Simulation summary

At the DFT (r2SCAN) level, a 2D sheet of tungsten telluride (WTe2) shows a mean in-plane Young's modulus of the sheet of 92.09 N/m.
At the MACE-MPA-0 (machine-learned potential) level, a 2D sheet of GeBi2SeTe3 shows a mean in-plane Young's modulus of the sheet of 52.42 N/m.
According to WC, a 2D sheet of molybdenum(IV) telluride (MoTe2) has a mean in-plane Young's modulus of the sheet of 85.96 N/m.
According to revPBE+D3(BJ), a 2D sheet of boron nitride (BN) has a mean in-plane Young's modulus of the sheet of 278.0 N/m.
According to DFT-PBE, a 2D sheet of PtSSe has a mean in-plane Young's modulus of the sheet of 74.02 N/m.
At the DFT-PBEsol level, a sheet of BSb shows a mean in-plane Young's modulus of the sheet of 88.95 N/m.